{"formula": "reaction SiH3Cl* → SiH2Cl* + H* on Si-terminated CoSi2(111) precovered with 0.7 iPr-dad per nm²", "case": "1.49 nm² cell, iPr-dad: 1,4-diisopropyl-1,4-diazabutadiene", "xc": "RPBE//rev-vdW-DF2", "remark": "not checked against measurements", "ΔE_rxn (species adsorbed separately) [eV]": -0.87}
{"formula": "gas-phase ion-pair formation e⁻ + TeMe(NEt2) → Te(NEt2)⁺ + CH3⁻ + e⁻", "xc": "ωB97M-V//ωB97X-D3(BJ)", "remark": "not checked against measurements; a ground state's spin is unsure; spin-contaminated", "0 K thermochemical threshold energy [eV]": 9.34}
{"formula": "hafnon (HfSiO4)", "case": "scandium-on-hafnium substitution (ScHf), charge state 0, total spin 1/2, approximate point group C1", "xc": "PBEsol on HSE06 geometries", "remark": "a lower, rearranged state exists", "sum of Hf atomic spin populations [electrons]": -0.02, "sum of O atomic spin populations [electrons]": 1.03, "sum of Sc atomic spin populations [electrons]": 0.00, "sum of Si atomic spin populations [electrons]": -0.01}
{"formula": "near-interface O vacancy at the nitrided SiO2/Si(110) interface", "case": "a-SiO2, 3.4 Å from interface 1, 2-Si-bonded site, EF at Si VBM, chemical potential from the O2 molecule", "xc": "HSE", "remark": "one site in one model; not checked against measurements", "defect formation energy in charge state +2 [eV]": 6.95, "defect formation energy in charge state +1 [eV]": 7.00, "defect formation energy in charge state 0 [eV]": 5.55}
{"formula": "hexagonal BN", "case": "vacant boron site (VB), spin magnetic moments of 1 and 0 μB in charge states -2 and -3, respectively, metastable in charge state -3", "xc": "r²SCAN + one-dimensional multiphonon theory with HSE06 coupling", "remark": "an unsure charge correction; the repulsion is overstated; such values missed their lab check badly, and real capture can be far faster", "direct nonradiative multiphonon electron capture cross section at T = 300 K, initial charge state -2 [cm²]": 1.1e-23}
{"formula": "subsurface interstitial P under the Si-terminated PtSi(011) surface", "case": "axes b < a < c, 1.3 P atoms/nm², most stable site up to 2.37 Å deep", "xc": "BEEF-vdW on rescaled rev-vdW-DF2 geometries", "remark": "the same calculation in rev-vdW-DF2 missed its lab check on pure metals; metastable, as a structure with a displaced host atom lies over 1 eV lower", "phosphorus absorption energy (gas reference: PH3 minus 3/2 H2, negative for exothermic uptake) [eV]": 2.28, "energy with respect to surface-adsorbed P [eV]": 2.51}
{"formula": "C2H2* + O* → CHC* + OH* on Ir(100)", "xc": "rev-vdW-DF2", "remark": "not checked against measurements", "ΔE_rxn (species adsorbed separately) [eV]": 0.18}
{"formula": "a-In-Zn-O (cation ratio In:Zn = 2:1)", "case": "In atom (bonded to 4 O and 1 H; to 5 O without the defect; 1.93 Å from the defect) at an O vacancy holding one H (charge +1; as H on metal; the missing O was bonded to 1 In and 2 Zn; nearest metals Zn at 1.9 Å, In at 1.9 Å, Zn at 2.4 Å, In at 3.4 Å and In at 3.5 Å)", "xc": "HSE06 on r²SCAN geometries", "remark": "such values missed their lab check, which had only other elements; a learned potential made the glass", "¹¹⁵In NMR quadrupolar coupling parameter C_Q [MHz]": -296}
{"formula": "a-In-Ga-O (cation ratio In:Ga = 3:1)", "case": "O atom (bonded to 3 In; 2.05 Å from the defect) at interstitial H (charge +1; as a hydroxyl; nearest metals In at 2.4 Å, In at 2.6 Å, Ga at 2.8 Å, In at 2.8 Å and In at 3.0 Å)", "xc": "r²SCAN", "remark": "such values missed their lab check; a learned potential made the glass; includes a lasting rearrangement of the glass", "C_Q (e²qQ/h) of ¹⁷O [MHz]": 5.88, "EFG tensor asymmetry": 0.29}
{"formula": "Mo2C", "sg": "Pbcn", "case": "interstitial N, most stable site, N taken from N2 gas", "xc": "r²SCAN+rVV10 on rescaled r²SCAN geometries", "remark": "not checked against measurements; the lowest interstitial has a host atom off its site, which may take a high barrier to reach; in the undisturbed crystal it would dissolve less, bind to vacancies more strongly and perhaps move faster", "energy of solution ΔE_sol (ZPE not included) [eV]": 0.49, "solution energy E_sol with r²SCAN ZPE [eV]": 0.50}
{"formula": "cubic Y2O3", "sg": "Ia-3", "case": "Ca on Y's site next to Si on Y's site, charge -1, spin 1/2, on the Y site with 6 O at a mean 2.28 Å and the Y site with 6 O at a mean 2.28 Å, about C1 symmetry", "xc": "HSE", "remark": "this charge is never the stable one", "sum of Ca atomic spin populations [electrons]": 0.00, "sum of O atomic spin populations [electrons]": 0.38, "sum of Si atomic spin populations [electrons]": 0.01, "sum of Y atomic spin populations [electrons]": 0.62}
{"formula": "bare monoclinic-phase ZrO2 (-111) substrate", "case": "C atom (in CH3S; bonded to 3 H and S) of reacted MeSH (split into CH3S (on Zr) and H (on O)), at a coverage of 0.75/nm²", "xc": "HSE06 ΔSCF on r²SCAN+rVV10 geometries", "remark": "its lab check passed, but had no case like this; other products may be lower", "binding energy Eb of the carbon 1s level with respect to the vacuum level of the surface without adsorbates (calibrated to one measured line) [eV]": 290.08}